r2SCAN on r2SCAN+rVV10 geometries run on OH-terminated α-cristobalite SiO2(101) bearing 4.9 single Si–OH groups per square nanometer, surface O atom (bonded to Si, and to Hf of the adsorbate; 0.3 Å below the adsorbate-free surface's top heavy atom) beside the adsorbed product of the step O-Hf(C5H5)(NMe2)2* + MeOH → O-Hf(C5H5)(NMe2)(OMe)* + HNMe2 (earlier: HfCp(NMe2)3 binds at O-H and loses NMe2 as HNMe2), adsorbate coverage of 0.61 per nm² (remark: the product may have lower forms) finished: Bader charge of O (ground state) = -1.48 e, Bader charge of O (with the core hole, counting its charge) = -0.84 e